Simulation summary

grain boundary diffusion of O along the Σ7 (321)[-111] symmetric tilt boundary in fcc Ir
functional: RPBE
remark: the same calculation in r2SCAN missed its lab check
interstitial O E_m ∥ [-111]: 0.85 eV
interstitial O E_m ∥ [1-45]: 1.25 eV

the reaction Cu(P(CH3)3)(Cp)* → Cu(P(CH3)3)* + (Cp)* on Cu(111)
functional: rev-vdW-DF2
remark: this method missed its lab check; no saddle, as the path falls straight to the products
ΔE_max of the proposed path vs. adsorbed reactant: 0.03 eV
E_max(proposed path) − E(gas-phase reactant): -1.68 eV

polar o-HfO2 with 6.25% of the cations replaced by Sc and 1.56% of the O sites left vacant as compensation, (001) film at +2% biaxial strain, one quasi-random Hf30Sc2O63 cell, uniform polarization reversal with the polar and spacer layers swapping roles
functional: r2SCAN+rVV10
mean anion displacement between the two polarization states, relative to the cations: 0.500 Å
path-averaged Z* per anion: -1.86 e

bare β-Si3N4(10-10), B atom (bonded to 3 Cl, and to N of the surface) of intact adsorbed BCl3, coverage 0.76 per nm²
functional: r2SCAN ΔSCF on r2SCAN+rVV10 geometries
remark: not checked against measurements; at best metastable, as a reacted form is lower; a bond of the surface opens; less sure, as electrons probably drifted into a level that the hole pulls down
boron 1s core-electron binding energy shift (ΔCEBE) from B bonded to 3 Cl in gaseous BCl3: 0.22 eV
B 1s final-state shift (screening part only) vs. B bonded to 3 Cl in BCl3(g): -1.51 eV